We ran PBE+D3 on In₂NAs (P3m1, no. 156) (-1% biaxial strain in the (0001) plane) and found that its N(E) within ~0.2 eV of EF is 0.209 states/eV per atom, its energy relative to the unstrained structure is 1.840 meV/atom and its half-trace of the in-plane stress tensor (compression negative) is -1.271 GPa.
We ran RPBE on PdReAs (P31m, no. 157) and found that its N(E) within ~0.2 eV of EF is 0.863 states/eV per atom.
When Hg₃BeO₄ (I4̄2m, no. 121) is calculated with PBEsol (remark: doubtful), the N(E) within ~0.2 eV of EF is 0.090 states/eV per atom.
When WSiC2 (Pmn21) (+2.25% biaxial strain in the (010) plane) is calculated with LDA, the N(E) within ~0.2 eV of EF is 0.431 states/eV per atom.
When TaTiGe₄ (F222, no. 22) is calculated with revPBE, the N(E) within ~0.2 eV of EF is 0.356 states/eV per atom.
When Si₇C (P4̄3m, no. 215) (+0.8% biaxial strain in the (111) plane) is calculated with PBEsol, the N(E) within ~0.2 eV of EF is 0.062 states/eV per atom, the energy relative to the unstrained structure is 1.726 meV/atom and the half-trace of the in-plane stress tensor (compression negative) is 1.984 GPa.
We ran GFN1-xTB (tight binding) on ordered Ge₀.₅Si₁.₅C₃ (Cm, no. 8) (-1% biaxial strain in the (001) plane) (remark: doubtful: it relaxed to a cell whose proportions differ from the given one's by over 8%) and found that its N(E) within ~0.2 eV of EF is 0.365 states/eV per atom, its energy relative to the unstrained structure is 1.385 meV/atom and its half-trace of the in-plane stress tensor (compression negative) is -2.583 GPa.
When VTiGe₂Si₂ (F222, no. 22) (+2.25% shear strain between [001] and [100]) is calculated with PBEsol, the N(E) within ~0.2 eV of EF is 0.355 states/eV per atom, the energy relative to the unstrained structure is 2.601 meV/atom and the shear stress τ is 2.606 GPa.
We ran PBE on B33 ZrCu and found that its N(E) within ~0.2 eV of EF is 0.927 states/eV per atom.
When a free-standing 2D crystal of VSSe is calculated with LDA (remark: doubtful), the N(E) within ~0.2 eV of EF is 0.828 states/eV per atom and the largest local magnetic moment (spin contribution) is 0.149 μ_B.
We ran PBE+D3(BJ) on Cu6InSn (P4/mmm) (-0.5% biaxial strain in the (001) plane) and found that its N(E) within ~0.2 eV of EF is 0.289 states/eV per atom and its half-trace of the in-plane stress tensor (compression negative) is -0.862 GPa.
We ran LDA on TiSi (titanium monosilicide) (Cmmm, no. 65) (+3% biaxial strain in the (001) plane, other dimensions held) and found that its N(E) within ~0.2 eV of EF is 0.572 states/eV per atom, its energy relative to the unstrained structure is 23.10 meV/atom and its half-trace of the in-plane stress tensor (compression negative) is 8.397 GPa.